Compound & Symmetry & Case & Functional & Remark & Result \\
\hline
In5P3Te3 & Pmm2 & - & r2SCANh & - & volume 30 Å³/atom \\
BaZn2O3 & Immm & - & DFT (r2SCAN) & without LO-TO splitting & ω$_{max}$(Γ) 552 1/cm \\
monteponite (CdO) & - & - & Boltzmann equation in r2SCAN & without scattering by electrons & max-to-min anisotropy ratio of the phonon thermal conductivity at room temperature from r²SCAN BTE calculations 1.00; lowest principal lattice thermal conductivity at room temperature from the phonon Boltzmann equation with r2SCAN force constants 11.67 W m-1 K-1; avg. lattice thermal conductivity (LTC) at room temperature with the r2SCAN meta-GGA 11.67 W m-1 K-1 \\
RhPd2Be3 & P4/mmm & (110) surface & DFT (r2SCAN) & - & electron work function 4.8 eV \\
AgInTe2 & I-42d & temperature: 300, grain: 20, mass of: Ag, mass: 197.0 & Boltzmann equation in r2SCAN, with Ag's mass set to 197 & - & relative coherence contribution to the lattice thermal conductivity at room temperature (BTE, r2SCAN, one element's mass changed) 4.88 %; r2SCAN BTE 4ph share of heat-carrying phonon scattering at room temperature with mass substitution on one element 33.3 %; Λ$_{50}$ at room temperature (phonon BTE, r2SCAN, mass of one element changed) 111.3 nm; lattice thermal conductivity along the a axis at room temperature from the Boltzmann transport equation in r2SCAN with the atomic mass of one element changed 1.24 W m-1 K-1; b-axis lattice thermal conductivity at room temperature (BTE, r2SCAN) with the atomic mass of one element changed 1.24 W m-1 K-1; c-axis lattice thermal conductivity at room temperature from the Boltzmann transport equation in r2SCAN with the atomic mass of one element altered 1.36 W m-1 K-1 \\
W$_3$Zr$_3$N & Fd-3m, no. 227 & - & DFT (r2SCAN) & - & ρ 11.74 g/cm3; energy above the convex hull of competing phases 71 meV per atom; atomization energy per atom 7.13 eV atom⁻¹; density of states at the Fermi level 0.64 per eV per atom \\
InAu$_4$Sb$_3$(111) surface & Cmmm, no. 65 & - & r2SCAN+rVV10 & - & surface energy σ 0.8 J m⁻² \\
Nb$_2$Y$_2$C$_3$ & C2/m, no. 12 & - & DFT (r2SCAN) & - & shear modulus μ 109 GPa; Young's modulus E 264 GPa \\
Sb$_2$S$_3$ & Pnma, no. 62 & - & AMSET without the carriers' screening of phonons (r2SCAN's bands fitted to HSE06's, with spin-orbit coupling) & - & polar optical phonon (POP) fraction of intrinsic electron scattering at 600 K 95 %; AMSET n-type PF_best/PF_worst at 600 K and the optimal doping for the best axis 25.4; (S²σ)_max along the best-performing axis (n-type, T = 600 K, AMSET) 20.3 μW/(cm K²); electrical conductivity at an electron concentration of 10¹⁹ cm⁻³ and 600 K (AMSET) 17 S/cm; electron mobility at n = 10¹⁹ cm⁻³ and 600 K (AMSET) 11 cm2/V·s \\
GaScMnS$_4$ & Pnma, no. 62 & - & hybrid DFT (HSE06) & - & calculated smallest direct band-gap energy E$_g$,dir 2.26 eV; bandgap calculated with spin–orbit coupling (SOC) 2.25 eV \\
Hf$_6$ON & R-3, no. 148 & temperature: 300, grain: 20 & Boltzmann equation in PBEsol & - & phonon ⟨Γ/ω⟩ at room temperature (PBEsol, BTE) 0.33 %; κ$_C$/(κ$_P$ + κ$_C$) at room temperature (PBEsol phonon BTE) 0.37 % \\
Al$_4$SiC$_4$ & Pnma, no. 62 & temperature: 300 & Boltzmann equation in r2SCAN+rVV10 & - & average κ$_{lat}$ (r2SCAN+vdW, 300 K) 19.02 W m-1 K-1; lowest principal lattice thermal conductivity at room temperature from the phonon Boltzmann equation with r2SCAN force constants 16.90 W m-1 K-1; max-to-min anisotropy ratio of the phonon thermal conductivity at room temperature from r²SCAN BTE calculations 1.27; average phonon linewidth-to-frequency ratio at room temperature from the Boltzmann transport equation with r2SCAN 2.00 %; ratio of coherence conductivity κ$_c$ to total lattice thermal conductivity κ$_L$ at room temperature (BTE with the r2SCAN functional) 4.00 % \\
ErRh₂CuB & P4/mmm, no. 123 & - & DFT (r2SCAN) & - & enthalpy of formation -0.7 eV atom⁻¹ \\
V$_4$SrO$_9$ & P4/n, no. 85 & - & r2SCAN+U & the magnetic order is undecided & largest site-resolved magnetic moment 0.70 μ_B; magnetization 0.00 T; lowest energy among non-FM spin configurations, referenced to FM -3 meV per magnetic atom \\
ZnSbO$_2$Cl & P2$_1$/m, no. 11 & - & r2SCAN+rVV10 & - & κ$_L$ along the highest-κ direction at room temperature (r2SCAN, BTE) 4.53 W m-1 K-1 \\
beta-Lu$_2$Si$_2$O$_7$(132) surface & - & - & DFT (r2SCAN) & - & surface energy σ 1.4 J m⁻² \\